Calculated properties

Crystal  System  Method  Remark  Result
gaseous OSiMe3  name: trimethylsiloxyl radical  ωB97M-V//ωB97X-D3(BJ)  -  ΔE for cation relaxation from the neutral equilibrium structure to a rearranged structure -4.30 eV; anion energy change on optimisation from the neutral molecule's geometry -0.55 eV
gaseous IrF(CO)3  name: tricarbonylfluoroiridium  ωB97M-V//ωB97X-D3(BJ)  -  energy change of the cation on relaxation from the neutral geometry -0.23 eV; anion energy change on optimisation from the neutral molecule's geometry -0.17 eV
gaseous NbF2Cl  name: chlorodifluoroniobium  ωB97M-V//ωB97X-D3(BJ)  -  energy change of the cation on relaxation from the neutral geometry -0.32 eV
gaseous InMe(tBu)  name: (tert-butyl)(methyl)indium  ωB97M-V//ωB97X-D3(BJ)  -  energy change of the cation on relaxation from the neutral geometry -0.97 eV; anion energy change on optimisation from the neutral molecule's geometry -0.31 eV
gaseous Ru(cod)  name: (1,5-cyclooctadiene)ruthenium  ωB97M-V//ωB97X-D3(BJ)  -  energy change of the cation on relaxation from the neutral geometry -0.20 eV
gaseous MoBr4  name: molybdenum tetrabromide  ωB97M-V//ωB97X-D3(BJ)  -  energy change of the cation on relaxation from the neutral geometry -0.14 eV; anion energy change on optimisation from the neutral molecule's geometry -0.71 eV
gaseous Hf(NCO)3  name: tris(isocyanato)hafnium  ωB97M-V//ωB97X-D3(BJ)  -  energy change of the cation on relaxation from the neutral geometry -0.41 eV; anion energy change on optimisation from the neutral molecule's geometry -0.06 eV
gaseous Te(OMe)2  name: dimethoxotellurium  ωB97M-V//ωB97X-D3(BJ)  -  energy change of the cation on relaxation from the neutral geometry -0.30 eV
gaseous SnMe2(vinyl)  name: dimethyl(vinyl)tin  ωB97M-V//ωB97X-D3(BJ)  -  energy change of the cation on relaxation from the neutral geometry -0.91 eV; anion energy change on optimisation from the neutral molecule's geometry -0.60 eV
gaseous GaCl3(NCMe)  name: (acetonitrile)trichlorogallium  ωB97M-V//ωB97X-D3(BJ)  -  energy change of the cation on relaxation from the neutral geometry -0.84 eV
gaseous AlOF  name: fluorooxoaluminium  ωB97M-V//ωB97X-D3(BJ)  -  energy change of the cation on relaxation from the neutral geometry -0.24 eV; anion energy change on optimisation from the neutral molecule's geometry -0.42 eV
gaseous GeCl(NH2)2  name: diamidochlorogermanium  ωB97M-V//ωB97X-D3(BJ)  -  energy change of the cation on relaxation from the neutral geometry -1.56 eV; anion energy change on optimisation from the neutral molecule's geometry -0.96 eV
gaseous HfCl3(OH)  name: trichloro(hydroxo)hafnium  ωB97M-V//ωB97X-D3(BJ)  -  energy change of the cation on relaxation from the neutral geometry -0.62 eV
gaseous Fe(CO)3(N2)  name: tricarbonyl(dinitrogen)iron  ωB97M-V//ωB97X-D3(BJ)  a ground state's spin is unsure  energy change of the cation on relaxation from the neutral geometry -0.92 eV
gaseous EtOH  name: ethanol  ωB97M-V//ωB97X-D3(BJ)  -  energy change of the cation on relaxation from the neutral geometry -0.36 eV
gaseous WOF4  name: tetrafluorooxotungsten  ωB97M-V//ωB97X-D3(BJ)  -  energy change of the cation on relaxation from the neutral geometry -1.26 eV; anion energy change on optimisation from the neutral molecule's geometry -0.50 eV
gaseous MoCl2Br2  name: dibromodichloromolybdenum  ωB97M-V//ωB97X-D3(BJ)  -  energy change of the cation on relaxation from the neutral geometry -0.17 eV; anion energy change on optimisation from the neutral molecule's geometry -0.78 eV
gaseous WCl3(OH)  name: trichloro(hydroxo)tungsten  ωB97M-V//ωB97X-D3(BJ)  -  energy change of the cation on relaxation from the neutral geometry -0.48 eV; anion energy change on optimisation from the neutral molecule's geometry -1.03 eV
gaseous TaOF2  name: difluorooxotantalum  ωB97M-V//ωB97X-D3(BJ)  -  energy change of the cation on relaxation from the neutral geometry -0.50 eV; anion energy change on optimisation from the neutral molecule's geometry -0.02 eV
gaseous ZrBr2  name: zirconium dibromide  ωB97M-V//ωB97X-D3(BJ)  not a one-electron transition, so may not be a spectrum's first strong band  energy change of the cation on relaxation from the neutral geometry -0.26 eV
gaseous MoMe  name: methylmolybdenum  ωB97M-V//ωB97X-D3(BJ)  -  energy change of the cation on relaxation from the neutral geometry -0.03 eV; anion energy change on optimisation from the neutral molecule's geometry 0.00 eV
gaseous In(OEt)  name: ethoxoindium  ωB97M-V//ωB97X-D3(BJ)  -  energy change of the cation on relaxation from the neutral geometry -0.35 eV
gaseous Zr(SH)2  name: bis(sulfanyl)zirconium  ωB97M-V//ωB97X-D3(BJ)  a ground state's spin is unsure  energy change of the cation on relaxation from the neutral geometry -0.21 eV; anion energy change on optimisation from the neutral molecule's geometry -0.17 eV
gaseous CoOF  name: fluorooxocobalt  ωB97M-V//ωB97X-D3(BJ)  a ground state's spin is unsure; spin-contaminated  energy change of the cation on relaxation from the neutral geometry -0.22 eV
gaseous SiH(NH2)  name: amidohydridosilicon  ωB97M-V//ωB97X-D3(BJ)  -  energy change of the cation on relaxation from the neutral geometry -0.36 eV
gaseous BiPh  name: phenylbismuth  ωB97M-V//ωB97X-D3(BJ)  -  energy change of the cation on relaxation from the neutral geometry -0.08 eV; anion energy change on optimisation from the neutral molecule's geometry -0.04 eV
gaseous SiCl2(NMe3)  name: dichloro(trimethylamine)silicon  ωB97M-V//ωB97X-D3(BJ)  -  energy change of the cation on relaxation from the neutral geometry -0.79 eV
gaseous GeMe3(NCO)  name: (isocyanato)trimethylgermane  ωB97M-V//ωB97X-D3(BJ)  -  energy change of the cation on relaxation from the neutral geometry -0.49 eV
gaseous GeCl(OH)2  name: chlorodihydroxogermanium  ωB97M-V//ωB97X-D3(BJ)  -  energy change of the cation on relaxation from the neutral geometry -1.29 eV; anion energy change on optimisation from the neutral molecule's geometry -1.05 eV
gaseous SnCl3(NCO)  name: trichloro(isocyanato)tin  ωB97M-V//ωB97X-D3(BJ)  -  energy change of the cation on relaxation from the neutral geometry -0.61 eV; anion energy change on optimisation from the neutral molecule's geometry -1.35 eV
gaseous AsMe2(iPr)  name: isopropyldimethylarsine  ωB97M-V//ωB97X-D3(BJ)  -  energy change of the cation on relaxation from the neutral geometry -0.62 eV
gaseous SeMe(NCO)  name: (isocyanato)(methyl)selenium  ωB97M-V//ωB97X-D3(BJ)  -  energy change of the cation on relaxation from the neutral geometry -0.18 eV